Calculated properties

ωB97M-V/C-PCM//B3LYP-D4 run on aqueous-phase scission of the gallium–arsenic bond in Ga(OH)2(H2O)-AsH2 (a molecular model for GaAs) by H2SO4, extra explicit H2O: 3, etchant: 1 mol/L, preassociated, pathway: metal binds incoming ligand first (remark: this method missed its lab check; the change with temperature is unreliable; the metal has fewer neighbors than in many solids, so may react far more easily than its film; the metal may hold too few waters; ωB97M-V's barriers on metals are below measured ones) finished: decadic logarithm of the Eyring–Polanyi rate per bond in s⁻¹ at 80 °C with the pre-formed etchant complex at 1 mol dm⁻³ = -0.1, decadic logarithm of the Eyring–Polanyi rate per bond in s⁻¹ at 160 °C with the pre-formed etchant complex at 1 mol dm⁻³ = 2.3
GGA-PBEsol run on clean Si(001)-2×1, band of the rock of CH3 bonded to Si (mixed with the wag of SiH2 bonded to C and Ge; 2 modes per cell) at the reacting site after the step SiH3CH3(g) → SiH2CH3* + H* (at the two atoms of one dimer (bare Si and bare Ge)), 2.4 nm² cell (remark: not checked against measurements; the product may have lower forms; rough, from few k-points) finished: total in-plane IR intensity per cell (both components added) = 250 km/mol
rev-vdW-DF2 with HSE06 band edges run on rhombohedral lanthanum aluminate, O-site H, each chemical potential set to the energy per atom of the pure element (remark: not checked against measurements) finished: formation energy with the Fermi level at midgap = 4.02 eV, most stable charge state with the Fermi level at midgap = 1 e
HSE06 on r²SCAN+rVV10 geometries run on HfO2:Zr (Pca2₁, Zr on 50% of cation sites), stress-free cell, one SQS of composition Hf16Zr16O64, uniform +P to -P reversal, polar ↔ spacer layers (remark: not checked against measurements; may be too low, as this method's own top may lie elsewhere; another path to the same state is lower) finished: polarization switching barrier = 50.3 meV per formula unit
transition-state theory on optB88-vdW//r²SCAN+rVV10 run on bare Ru(0001), reaction Ru(EtCp)2 → C14H17Ru* + H* (by C-H scission; Ru(EtCp)2 = bis(ethylcyclopentadienyl)ruthenium) at a full inhibitor layer of acetic acid (bound by AcOH → C2H3O2* + ½ H2; 7.6 per nm²), 1.57 nm² cell, gas at 10 Pa (remark: not checked against measurements; from a constrained structure, not a true saddle; the final products' energy is unknown; the inhibitors move aside, over an unknown barrier; with estimated vibrations) finished: log10 of the net rate per site in s⁻¹ at 150 °C, for this reaction in the absence of competing ones = -37.9, log10 of the net rate per site in s⁻¹ at 250 °C, for this reaction in the absence of competing ones = -31.0, log10 of the net rate per site in s⁻¹ at 350 °C, for this reaction in the absence of competing ones = -26.3
detailed balance with unit sticking on optB88-vdW//rev-vdW-DF2 run on Al(iPr-amd)I2/CoAl(110) (Al/Co termination), iPr-amd: N,N'-diisopropylacetamidinate (remark: the same calculation in rev-vdW-DF2 missed its lab check on binding energies; an adsorbate has partly split) finished: log10 of the thermal desorption rate constant k_des in s⁻¹ at 200 °C = -17.4, log10 of the thermal desorption rate constant k_des in s⁻¹ at 300 °C = -11.1, log10 of the thermal desorption rate constant k_des in s⁻¹ at 400 °C = -6.7
DD-PBE0 run on substitutional fluorine impurity (F_O) in an amorphous oxide of In and Ga in the atomic ratio 3:1, EF at CBM, vs. ½F2 and ½O2, original O-site coordination: 1 Ga (2.01 Å) + 3 In (2.07, 2.08, 2.28 Å) (remark: a learned potential made the glass; not checked against measurements; one site in one model) finished: ΔEf (charge +1) = -0.64 eV
LC-ωPBE-D3(BJ)/SMD//B3LYP-D4 run on H2O2 + SiH(OH)(GeH3)(SiH3) → H2O + Si(OH)2(GeH3)(SiH3) (in water), pure water as a continuum only, non-dissociated solutes at 1 mol/L (remark: checked against only a few measurements) finished: ΔG_rxn at 25 °C = -433.3 kJ mol⁻¹
rev-vdW-DF2 run on SiI2 on δ-Ni2Si(100), Ni-terminated, in the b < a < c axis setting (remark: a bond is so stretched that an adsorbate may be little more than its pieces) finished: ΔZPE_ads = 0.02 eV, sum of net atomic Bader charges over the adsorbate = 0.04 e, adsorption-induced work function change at a coverage of one adsorbate per 1.05 nm² = -0.08 eV, upper end of the adsorbate's harmonic vibrational spectrum = 290 cm^-1
G0W0@r²SCAN + r²SCAN relaxation energies run on monoclinic hafnium oxide, Au in an interstitial position (remark: a lower state may be missing; spin-orbit coupling matters here, and is left out; less sure for a partly filled d or f shell; the carriers may be the host's own; a charge may not be stable; the host's gap may be too narrow; not converged with the cell's size; not checked against measurements) finished: (+/2+) defect level above the top of the valence band = 2.01 eV
scalar-relativistic r²SCAN run on B–N pair (neutral atoms, isolated), lowest-lying state found, measured from the free-atom dissociation limit (remark: not checked against measurements) finished: interatomic potential at 0.05 Å = 7369.9 eV, interatomic potential at 0.07 Å = 4736.6 eV, interatomic potential at 0.1 Å = 2868.5 eV, interatomic potential at 0.125 Å = 2043.0 eV, interatomic potential at 0.15 Å = 1514.8 eV, interatomic potential at 0.2 Å = 895.2 eV
r²SCAN ΔSCF run on beta-silicon nitride, Si-site Rh, charge +1, atom: Si with 4 N at 1.71 to 1.75 Å, 2.9 Å from the defect (remark: such values missed their lab check; the frozen core may make Si's shifts 10 to 20% too large) finished: Si 2p core-level shift relative to the perfect crystal = 0.64 eV, initial-state contribution to the Si 2p core-level shift relative to the perfect crystal = 0.74 eV, final-state relaxation contribution to the Si 2p BE shift from the perfect-lattice value = -0.10 eV
ωB97M-V with measured sublimation enthalpies run on reaction Rh(C2H4)2(acac)(g) + 3/4 chd(g) → Rh(s) + 5/4 C6H6(g) + 2 C2H4(g) + 2 CO(g) + 11/4 H2(g), acac: acetylacetonate, chd: 1,3-cyclohexadiene (remark: this method missed its lab check) finished: heat of reaction at 298 K (ΔH) = 1.46 eV
LAK + Landauer transport run on B at the Σ5 (310)[001] symmetric tilt grain boundary in fcc Ir, interstitial, 1.07 solute atoms per nm² (remark: the same calculation in r2SCAN missed its lab check on pure metals' clean boundaries; may not be converged) finished: segregation-induced change in GB specific resistance = -0.001 fΩ m², specific resistance (resistance × area) = 0.819 fΩ m², mean electron reflectance = 62.2 %, area-normalized Landauer conductance = 0.7604 ×10¹⁵ S/m²
r²SCAN run on amorphous 2:2:1 indium-gallium-zinc oxide, In atom (bonded to 6 O; 2.54 Å from the defect) at interstitial H (charge +1; as a hydroxyl; nearest metals Ga at 2.4 Å, In at 2.5 Å, Ga at 2.7 Å, Ga at 2.8 Å and In at 3.2 Å) (remark: not checked against measurements; a learned potential made the glass; without the cell's charged background, about 0.2 eV higher per unit of positive charge; with the core hole its sign may differ) finished: initial-state In 1s core-level binding energy shift relative to the In average in the defect-free film = 0.24 eV, In 1s binding energy shift in the initial-state approximation, relative to the same atom without the defect = 0.01 eV
rev-vdW-DF2 run on reaction 3/2 Mo(s) + MoOCl4(g) → 2 MoCl2(s) + 1/2 MoO2(s) (remark: this method missed its lab check, putting depositions too far uphill) finished: reaction energy (electronic) = -2.94 eV, free energy of reaction, ΔGr, at 200 °C and a partial pressure of 1 bar for each gas = -1.76 eV, free energy of reaction, ΔGr, at 300 °C and a partial pressure of 1 bar for each gas = -1.53 eV, free energy of reaction, ΔGr, at 400 °C and a partial pressure of 1 bar for each gas = -1.30 eV